With vdW-DF-cx, we obtain for HgPb<sub>2</sub>ICl<sub>3</sub> in Cm (remark: doubtful: it includes the strain energy of another functional's geometry) an energy of mixing from HgPb2Cl4 and HgPb2I4 in the C2/m structure of -2.340 meV/atom. Calculations on HgPb<sub>2</sub>I<sub>2</sub>Cl<sub>2</sub> in Cm with HISS (remark: doubtful: the cell and its end members may not have kept one structure) yield an energy of mixing from HgPb2Cl4 and HgPb2I4 in the C2/m structure of 9.160 meV/atom.